Simulation summary

Q: What does ωB97X-D3(BJ) give for the transition state of the gas-phase ligand exchange GaH2(CH3) + AlH3 → GaH3 + AlH2(CH3) (singlet path)?
A: The length of the developing aluminum–carbon bond is 2.82 Å and the Mayer bond order between the bond-forming Al and C atoms is 0.15.

Task: estimate the ωB97X-D3(BJ) result for the transition state of the gas-phase ligand exchange PtH(CH3)(cod) + AlH3 → PtH2(cod) + AlH2(CH3) (singlet path, step 1 of 2; cod: 1,5-cyclooctadiene).
Answer: aluminum–carbon distance for the bond that the reaction forms 2.40 Å and Mayer bond order of the new Al–C bond made by the reaction 0.32

Task: estimate the ωB97X-D3(BJ) result for the exchange reaction Ru(CH3)Cl3(g) + Al(CH3)3(g) → Ru(CH3)2Cl2(g) + Al(CH3)2Cl(g).
Answer: reacting Al-C bond distance in reactant 2 1.96 Å, Mayer's bond order for the reacting aluminum-carbon bond in the second-listed reactant 1.05 and aluminum partial charge in reactant 2 (Hirshfeld scheme) 0.59 e

Q: What does ωB97X-D3(BJ) give for the exchange reaction AlH2(C2H5)(g) + BH3(g) → AlH3(g) + BH2CH2CH3(g)?
A: The Al–C bond distance (reacting bond, first reactant) is 1.95 Å, the Mayer bond order (MBO) of the reactive Al–C bond in the first reactant is 1.03, the Hirshfeld charge of Al in the first reactant is 0.51 e, the reacting B-H bond distance in reactant 2 is 1.20 Å, the Mayer's bond order for the reacting boron-hydrogen bond in the second-listed reactant is 0.98 and the boron partial charge in reactant 2 (Hirshfeld scheme) is 0.18 e.

Q: What does ωB97X-D3(BJ) give for the transition state of the gas-phase ligand exchange NbCp(CO)4 + AlH3 → NbH(CO)4 + AlH2Cp (step 1 of 2 on the singlet surface)?
A: The aluminum–carbon distance for the bond that the reaction forms is 2.29 Å and the Mayer bond order of the new Al–C bond made by the reaction is 0.47.

Task: estimate the ωB97X-D3(BJ) result for an intermediate of the gas-phase ligand exchange Pt(MeCp)(CH3)3 + Al(C2H5)3 → Pt(C2H5)(MeCp)(CH3)2 + Al(C2H5)2(CH3) (in the singlet state, with the new bonds and those yet to be cleaved).
Answer: aluminum–carbon distance for the bond that the reaction forms 2.11 Å and Mayer bond order of the new Al–C bond made by the reaction 0.62

Q: What does ωB97X-D3(BJ) give for the product complex of the gas-phase ligand exchange AlH(CH3)2 + TiCl4 → AlH(CH3)Cl + Ti(CH3)Cl3 (singlet)?
A: The aluminum–carbon distance for the bond that the reaction cleaves is 3.76 Å, the MBO(Al–C) for the bond broken during the reaction is 0.00, the titanium–chlorine distance for the bond that the reaction cleaves is 2.72 Å, the MBO(Ti–Cl) for the bond broken during the reaction is 0.35, the aluminum–chlorine distance for the bond that the reaction forms is 2.17 Å and the Mayer bond order of the new Al–Cl bond made by the reaction is 0.89.